double perovskite WZnBa2O6, neutral v(Ba), 40-atom cell, from the pure elements
functional: DFT (PBE)
remark: doubtful: it includes the strain energy of another functional's geometry
formation energy: 9.16 eV

ZrO2(1 0 0) slab in Pca21, No. 29, 10.5 Å film
functional: DFT (PBEsol)
ionization energy: 7.34 eV

Zr2Ge2PCl in P4mm, No. 99, As(Ge), 1 in 8
functional: PET-OMat-S (machine-learned potential)
substitution energy: -0.16 eV

Hf2Nb3WN6 in P3m1, Ta substituting for Nb (site 1 of 3), 16.7% Ta
functional: DFT (PBEsol)
density of states within about 0.4 eV of the Fermi level: 0.314 states/eV per atom

Sr2SeS in P4/nmm, No. 129, neutral v(Se) (site 2 of 2), 32-atom cell
functional: PBE+D3(BJ)
theoretical widest gap near the Fermi level: 1.446 eV
theoretical gap between filled and empty levels: 0.000 eV

MnB2 in P6/mmm, (11-20) surface, 7.5 Å film
functional: DFT (PBE)
remark: not the ground state
density of states within about 0.2 eV of the Fermi level: 0.285 states/eV per atom
spin polarisation near the Fermi level: -18.19 %
largest spin moment on one atom: 2.357 μB

YLuSc2O6 in R3
functional: MACE-MPA-0 (machine-learned potential)
shear modulus (Hill average): 75.88 GPa
Young's modulus (Hill average): 195.9 GPa
elastic constant C11: 286.0 GPa
elastic constant C12: 136.4 GPa
elastic constant C13: 93.34 GPa
elastic constant C33: 215.6 GPa

GeSiO4(1 0 0) slab in Pmn21, No. 31, 5.6 Å film
functional: PBE0@PBE
theoretical smallest direct gap: 5.551 eV